DFT results

the titanium bismuth antimonide Ti4BiSb3 (space group R3) was studied in MS2 (remark: doubtful: it includes the strain energy of another functional's geometry), where its energy relative to the composition-weighted average of TiBi and TiSb in their P213 forms equals 6.358 meV atom⁻¹.
A (100) slab of hafnium zirconium carbide Hf2Zr3C5 (space group C2/m) (4.7 Å film) was studied in DFT (r2SCAN), where its vacuum work function equals 3.66 eV.
The (110) surface of Sc4CoNi3 (space group P4/mmm) (6.6 Å film) was studied in DFT (r2SCAN) (remark: doubtful), where its surface energy per unit area equals 1.62 J m-2.
Within M06-SX, the tantalum niobium platinum silicide TaNbPt2Si2 (space group Pmn2_1) is found to have a density of electronic states g(E) within roughly 0.4 eV on either side of the Fermi level of 0.341 states/eV per atom.
Within MACE-MPA-0+D3(BJ) (machine-learned potential), the (11-20) surface of Sr3NBi (space group P63/mmc) (7.2 Å film) is found to have a surface energy per unit area of 0.75 J m-2.
A (001) slab of zirconium nickel silicide ZrNiSi2 (space group Cmcm) (13.4 Å film) was studied in HISS, where its vacuum work function equals 4.53 eV.
Within DFT (PBEsol), iridium at the rhodium position in RhInBi intermetallic (space group F-43m) (1 in 8) is found to have a density of electronic states g(E) within roughly 0.4 eV on either side of the Fermi level of 0.447 states/eV per atom.
Te substituting for Sb in K2Li4AsSb (space group Pmm2) (1 in 4) was studied in DFT (r2SCAN), where its theoretical max. energy gap near EF equals 1.098 eV and its theoretical gap between the highest occupied and lowest unoccupied levels equals 0.000 eV.
Within PBEsol+U, a (001) slab of barium titanium oxide BaTiO3 (space group C2/c) (11.9 Å film) (remark: doubtful: it includes the strain energy of another functional's geometry) is found to have a surface energy per unit area of 0.55 J m-2.
Within hybrid DFT (HSE06), a (010) slab of RuNi5 intermetallic (space group Pmmn) (11.2 Å film) (remark: doubtful: it includes the strain energy of another functional's geometry) is found to have a surface energy per unit area of 1.78 J m-2.
Silicon at the aluminum position in cesium aluminum fluoride CsAlF4 (space group P-62m) (1 in 6) was studied in DFT (r2SCAN), where its cell parameter a equals 9.718 Å, its c-axis lattice parameter equals 3.710 Å, its average distance from the impurity site to the 6 nearest atoms equals 1.705 Å and its per-atom volume change ΔV/V0 equals 5.504 %.
Within HSE06+D3(BJ), ScHf3Te8 (space group C2/m) is found to have a density of electronic states g(E) within roughly 0.4 eV on either side of the Fermi level of 0.216 states/eV per atom.